Computed values

With DFT (r2SCAN), we obtain for BeHgZn2Se4 [No. 160] (+3% uniaxial strain along [0001], other dimensions held) a mean nearest-neighbor separation of 2.431 Å, a distance from beryllium to the closest atom in its first coordination shell of 2.252 Å and a longest Be–neighbour distance in the first coordination sphere of 2.402 Å. Calculations on CdSnP2 [P-4m2] with DFT (PBEsol) yield an E_f of -0.06 eV atom⁻¹. As measured, CdSnP2 (I-42d) has a formation enthalpy of -89.8 kJ/mol, or -0.233 eV/atom.